DFT results

MgGaAlO4 in C2/m, #12, Cd on the Ga site (Cd_Ga), 1 in 6 | r²SCAN | substitutional energy: 4.65 eV
NaScPb2O6 in R3, #146, Bi on the Pb site (Bi_Pb) (site 1 of 2), 1 in 6 | r²SCAN | substitutional energy: -0.04 eV
Mg2ZrFeRh4 in P4/mmm, #123, Li on the Mg site (Li_Mg) (site 1 of 2), 1 in 8 | r2SCAN+rVV10 (remark: doubtful: it includes the strain energy of another functional's geometry) | substitutional energy: 0.82 eV
rock salt TiN, Sb on the Ti site (Sb_Ti), 1 in 27 | r²SCAN (remark: doubtful: two programs disagree under PBEsol) | substitutional energy: 7.99 eV
tetragonal YC2 in I4/mmm, Na substituting for Y, 1 in 8 | HSE | substitutional energy: 2.70 eV
L12 Pt3Ag in Pm-3m, As substituting for Ag, 1 in 8 | optB88-vdW (remark: doubtful: it includes the strain energy of another functional's geometry) | substitutional energy: -0.06 eV
FePt3 in P4/mmm, #123, Cr on the Pt site (Cr_Pt) (site 2 of 2), 1 in 24 | SevenNet-0 (machine-learned potential) | substitutional energy: -0.43 eV
Ni5B3 in Fmmm, #69, Pt on the Ni site (Pt_Ni) (4-fold site), 1 in 20 | BEEF-vdW (remark: doubtful: it includes the strain energy of another functional's geometry) | substitutional energy: 1.16 eV
La5Ru2Ga in Fmmm, #69, Lu on the La site (Lu_La) (site 1 of 3), 1 in 20 | GGA-PBEsol | substitutional energy: -0.13 eV
NiSiP2 in P3m1, #156, Sb on the Si site (Sb_Si), 1 in 9 | HSE | substitutional energy: 1.43 eV
HfTeH2 in R3m, #160, As on the Te site (As_Te), 1 in 16 | SevenNet-0 (machine-learned potential) | substitutional energy: 0.17 eV
InGa7P8 in Amm2, #38, N on the P site (N_P) (site 3 of 4), 1 in 16 | PET-OMat-S (machine-learned potential) | substitutional energy: 1.14 eV
Mg14InBi in P-6m2, #187, Li on the Mg site (Li_Mg) (next to 1 Bi, 1 In and 10 Mg), 1 in 42 | r2SCAN+rVV10 | substitutional energy: -0.36 eV
Ni5Ge3 in P63/mcm, #193, Sb on the Ge site (Sb_Ge), 1 in 12 | r²SCAN | substitutional energy: 0.98 eV
TaMnB4 in P6/mmm, #191, Cu on the Mn site (Cu_Mn), 1 in 8 | r²SCAN (remark: doubtful: it includes the strain energy of another functional's geometry) | substitutional energy: 2.38 eV
Ga2S2Te in I41md, #109, As on the Ga site (As_Ga), 1 in 12 | r²SCAN | substitutional energy: 2.72 eV
IrAlF6 in R-3, #148, Rh on the Ir site (Rh_Ir), 1 in 4 | DFT-LDA (remark: doubtful: it includes the strain energy of another functional's geometry) | substitutional energy: -1.02 eV
Mg2Zn2SeTe3 in Pm, #6, Bi on the Se site (Bi_Se), 1 in 4 | r²SCAN | substitutional energy: 2.54 eV
TiPtS4 in P-3m1, #164, Rh on the Pt site (Rh_Pt), 1 in 6 | rVV10 | substitutional energy: 0.01 eV
Nb in P63/mmc, Mo substituting for Nb (16-fold site), 1 in 36 | HSE | substitutional energy: 0.87 eV
YbPdPb in P-62m, #189, Zr on the Yb site (Zr_Yb), 1 in 9 | PET-OMat-S (machine-learned potential) | substitutional energy: 0.97 eV
SrCaAuN in P21/m, #11, Ba on the Ca site (Ba_Ca), 1 in 8 | r²SCAN | substitutional energy: 1.15 eV
stibnite Sb2S3 in Pnma, Pt substituting for Sb (3-fold site), 1 in 16 | r2SCAN+rVV10 | substitutional energy: 1.07 eV
ZrNiCuZn in F-43m, #216, Co on the Ni site (Co_Ni), 1 in 8 | GGA-PBEsol | substitutional energy: 0.46 eV